ordered AuIn0.5Ga0.5 (space group Pmmn); r2SCAN; mean imaginary relative permittivity ε″ due to interband transitions in the 800–2500 nm range: 32.5; ⟨σ_abs⟩/V over the 700–1350 nm band for a small sphere in H₂O: 3.5 μm² per μm³; ⟨σ_abs⟩/V over the 400–700 nm band for a small sphere in H₂O: 9.5 μm² per μm³
Re1 Sc1 Si1 (space group Pnma); r2SCAN; mean imaginary relative permittivity ε″ due to interband transitions in the 800–2500 nm range: 26.1; ⟨σ_abs⟩/V over the 700–1350 nm band for a small sphere in H₂O: 4.3 μm² per μm³; ⟨σ_abs⟩/V over the 400–700 nm band for a small sphere in H₂O: 10.5 μm² per μm³
Ba1 Co4 La8 (space group I4/m); r2SCAN; mean imaginary relative permittivity ε″ due to interband transitions in the 800–2500 nm range: 43.9; ⟨σ_abs⟩/V over the 700–1350 nm band for a small sphere in H₂O: 5.1 μm² per μm³; ⟨σ_abs⟩/V over the 400–700 nm band for a small sphere in H₂O: 16.1 μm² per μm³
V-phase Sc2AlSi2; r2SCAN+rVV10; mean imaginary relative permittivity ε″ due to interband transitions in the 800–2500 nm range: 26.1; ⟨σ_abs⟩/V over the 700–1350 nm band for a small sphere in H₂O: 4.8 μm² per μm³; ⟨σ_abs⟩/V over the 400–700 nm band for a small sphere in H₂O: 10.7 μm² per μm³
η-carbide-type Zr4Pd2O; r2SCAN; mean imaginary relative permittivity ε″ due to interband transitions in the 800–2500 nm range: 36.6; ⟨σ_abs⟩/V over the 700–1350 nm band for a small sphere in H₂O: 5.4 μm² per μm³; ⟨σ_abs⟩/V over the 400–700 nm band for a small sphere in H₂O: 14.3 μm² per μm³
Hf4NiBi2 (space group I4/mcm); r2SCAN; mean imaginary relative permittivity ε″ due to interband transitions in the 800–2500 nm range: 35.2; ⟨σ_abs⟩/V over the 700–1350 nm band for a small sphere in H₂O: 4.6 μm² per μm³; ⟨σ_abs⟩/V over the 400–700 nm band for a small sphere in H₂O: 14.6 μm² per μm³
Ni5 Sc1 (space group P6/mmm); r2SCAN; mean imaginary relative permittivity ε″ due to interband transitions in the 800–2500 nm range: 48.8; ⟨σ_abs⟩/V over the 700–1350 nm band for a small sphere in H₂O: 4.1 μm² per μm³; ⟨σ_abs⟩/V over the 400–700 nm band for a small sphere in H₂O: 15.3 μm² per μm³
ordered Hg0.2Cd0.8 (space group I4/mmm); r2SCAN; mean imaginary relative permittivity ε″ due to interband transitions in the 800–2500 nm range: 29.4; ⟨σ_abs⟩/V over the 700–1350 nm band for a small sphere in H₂O: 2.6 μm² per μm³; ⟨σ_abs⟩/V over the 400–700 nm band for a small sphere in H₂O: 5.7 μm² per μm³
Fe4Pd5 (space group I4/mmm); r2SCAN; mean imaginary relative permittivity ε″ due to interband transitions in the 800–2500 nm range: 33.3; ⟨σ_abs⟩/V over the 700–1350 nm band for a small sphere in H₂O: 4.5 μm² per μm³; ⟨σ_abs⟩/V over the 400–700 nm band for a small sphere in H₂O: 13.6 μm² per μm³
As8 Se3 (space group R-3m); r2SCAN+D4; mean imaginary relative permittivity ε″ due to interband transitions in the 800–2500 nm range: 16.6
Ge1 Ho1 Mn1 (space group Pnma); r2SCAN; mean imaginary relative permittivity ε″ due to interband transitions in the 800–2500 nm range: 24.0; ⟨σ_abs⟩/V over the 700–1350 nm band for a small sphere in H₂O: 5.3 μm² per μm³; ⟨σ_abs⟩/V over the 400–700 nm band for a small sphere in H₂O: 15.1 μm² per μm³
Au3 Bi1 Sr2 (space group P2_1/m); r2SCAN; mean imaginary relative permittivity ε″ due to interband transitions in the 800–2500 nm range: 21.6; ⟨σ_abs⟩/V over the 700–1350 nm band for a small sphere in H₂O: 6.6 μm² per μm³; ⟨σ_abs⟩/V over the 400–700 nm band for a small sphere in H₂O: 17.4 μm² per μm³
Al2 Au1 Sc1 (space group Cmcm); r2SCAN; mean imaginary relative permittivity ε″ due to interband transitions in the 800–2500 nm range: 27.0; ⟨σ_abs⟩/V over the 700–1350 nm band for a small sphere in H₂O: 4.0 μm² per μm³; ⟨σ_abs⟩/V over the 400–700 nm band for a small sphere in H₂O: 13.4 μm² per μm³
Ca1 La1 Ni2 (space group Amm2); r2SCAN; mean imaginary relative permittivity ε″ due to interband transitions in the 800–2500 nm range: 31.9; ⟨σ_abs⟩/V over the 700–1350 nm band for a small sphere in H₂O: 5.8 μm² per μm³; ⟨σ_abs⟩/V over the 400–700 nm band for a small sphere in H₂O: 16.4 μm² per μm³
B1 Ta1 W1 (space group Cmcm); r2SCAN; mean imaginary relative permittivity ε″ due to interband transitions in the 800–2500 nm range: 36.2; ⟨σ_abs⟩/V over the 700–1350 nm band for a small sphere in H₂O: 4.9 μm² per μm³; ⟨σ_abs⟩/V over the 400–700 nm band for a small sphere in H₂O: 11.3 μm² per μm³
Al2 C1 Hf4 N1 (space group P-3m1); r2SCAN; mean imaginary relative permittivity ε″ due to interband transitions in the 800–2500 nm range: 22.5; ⟨σ_abs⟩/V over the 700–1350 nm band for a small sphere in H₂O: 6.5 μm² per μm³; ⟨σ_abs⟩/V over the 400–700 nm band for a small sphere in H₂O: 13.7 μm² per μm³
Bi1 Nb1 Ti2 (space group P4_2/mmc); r2SCAN+rVV10; mean imaginary relative permittivity ε″ due to interband transitions in the 800–2500 nm range: 42.9; ⟨σ_abs⟩/V over the 700–1350 nm band for a small sphere in H₂O: 4.6 μm² per μm³; ⟨σ_abs⟩/V over the 400–700 nm band for a small sphere in H₂O: 13.5 μm² per μm³
Au5 Ca4 Ge3 (space group Pm); r2SCAN; mean imaginary relative permittivity ε″ due to interband transitions in the 800–2500 nm range: 32.8; ⟨σ_abs⟩/V over the 700–1350 nm band for a small sphere in H₂O: 6.7 μm² per μm³; ⟨σ_abs⟩/V over the 400–700 nm band for a small sphere in H₂O: 16.4 μm² per μm³
Cu1 O1 Y3 (space group Cmcm); r2SCAN; mean imaginary relative permittivity ε″ due to interband transitions in the 800–2500 nm range: 27.7; ⟨σ_abs⟩/V over the 700–1350 nm band for a small sphere in H₂O: 6.2 μm² per μm³; ⟨σ_abs⟩/V over the 400–700 nm band for a small sphere in H₂O: 28.6 μm² per μm³
Ge1 Ir1 Nb1 (space group Pnma); r2SCAN; mean imaginary relative permittivity ε″ due to interband transitions in the 800–2500 nm range: 35.7; ⟨σ_abs⟩/V over the 700–1350 nm band for a small sphere in H₂O: 3.18 μm² per μm³; ⟨σ_abs⟩/V over the 400–700 nm band for a small sphere in H₂O: 10.9 μm² per μm³
Mn3 Pd7 (space group C2/m); r2SCAN+rVV10; mean imaginary relative permittivity ε″ due to interband transitions in the 800–2500 nm range: 46.7; ⟨σ_abs⟩/V over the 700–1350 nm band for a small sphere in H₂O: 4.9 μm² per μm³; ⟨σ_abs⟩/V over the 400–700 nm band for a small sphere in H₂O: 13.4 μm² per μm³
Sc4Co4Ge7 (space group I4/mmm); r2SCAN; mean imaginary relative permittivity ε″ due to interband transitions in the 800–2500 nm range: 37.0; ⟨σ_abs⟩/V over the 700–1350 nm band for a small sphere in H₂O: 6.3 μm² per μm³; ⟨σ_abs⟩/V over the 400–700 nm band for a small sphere in H₂O: 14.0 μm² per μm³
Al3 Fe8 (space group R-3m); r2SCAN; mean imaginary relative permittivity ε″ due to interband transitions in the 800–2500 nm range: 20.1; ⟨σ_abs⟩/V over the 700–1350 nm band for a small sphere in H₂O: 6.56 μm² per μm³; ⟨σ_abs⟩/V over the 400–700 nm band for a small sphere in H₂O: 17.3 μm² per μm³
Se5 Ta1 (space group Cmcm); r2SCAN; mean imaginary relative permittivity ε″ due to interband transitions in the 800–2500 nm range: 21.0; ⟨σ_abs⟩/V over the 700–1350 nm band for a small sphere in H₂O: 6.0 μm² per μm³; ⟨σ_abs⟩/V over the 400–700 nm band for a small sphere in H₂O: 17.8 μm² per μm³
skutterudite LaPt4Ge12; r2SCAN; mean imaginary relative permittivity ε″ due to interband transitions in the 800–2500 nm range: 49.1; ⟨σ_abs⟩/V over the 700–1350 nm band for a small sphere in H₂O: 6.9 μm² per μm³; ⟨σ_abs⟩/V over the 400–700 nm band for a small sphere in H₂O: 11.4 μm² per μm³
V5Cr (space group Cmmm); r2SCAN; mean imaginary relative permittivity ε″ due to interband transitions in the 800–2500 nm range: 32.3; ⟨σ_abs⟩/V over the 700–1350 nm band for a small sphere in H₂O: 5.3 μm² per μm³; ⟨σ_abs⟩/V over the 400–700 nm band for a small sphere in H₂O: 9.9 μm² per μm³
La1 Mn1 N1 P1 (space group P4/nmm); r2SCAN; mean imaginary relative permittivity ε″ due to interband transitions in the 800–2500 nm range: 11.4; ⟨σ_abs⟩/V over the 700–1350 nm band for a small sphere in H₂O: 8.2 μm² per μm³; ⟨σ_abs⟩/V over the 400–700 nm band for a small sphere in H₂O: 15.8 μm² per μm³
Ir1 Sc3 Zn2 (space group Cmmm); r2SCAN; mean imaginary relative permittivity ε″ due to interband transitions in the 800–2500 nm range: 26.9; ⟨σ_abs⟩/V over the 700–1350 nm band for a small sphere in H₂O: 6.7 μm² per μm³; ⟨σ_abs⟩/V over the 400–700 nm band for a small sphere in H₂O: 17.8 μm² per μm³
Cr1 Hf5 Sb2 (space group I4/mcm); r2SCAN; mean imaginary relative permittivity ε″ due to interband transitions in the 800–2500 nm range: 35.9; ⟨σ_abs⟩/V over the 700–1350 nm band for a small sphere in H₂O: 5.033 μm² per μm³; ⟨σ_abs⟩/V over the 400–700 nm band for a small sphere in H₂O: 14.2 μm² per μm³
Sb1 Sc4 Te4 (space group C2/m); r2SCAN+rVV10; mean imaginary relative permittivity ε″ due to interband transitions in the 800–2500 nm range: 4.2; ⟨σ_abs⟩/V over the 700–1350 nm band for a small sphere in H₂O: 3.8 μm² per μm³; ⟨σ_abs⟩/V over the 400–700 nm band for a small sphere in H₂O: 12.0 μm² per μm³
C3 N1 Sc8 (space group R-3m); r2SCAN; mean imaginary relative permittivity ε″ due to interband transitions in the 800–2500 nm range: 16.8; ⟨σ_abs⟩/V over the 700–1350 nm band for a small sphere in H₂O: 7.6 μm² per μm³; ⟨σ_abs⟩/V over the 400–700 nm band for a small sphere in H₂O: 20.0 μm² per μm³
La2CF (space group R-3m); r2SCAN; mean imaginary relative permittivity ε″ due to interband transitions in the 800–2500 nm range: 4.4; ⟨σ_abs⟩/V over the 700–1350 nm band for a small sphere in H₂O: 19.9 μm² per μm³; ⟨σ_abs⟩/V over the 400–700 nm band for a small sphere in H₂O: 14.1 μm² per μm³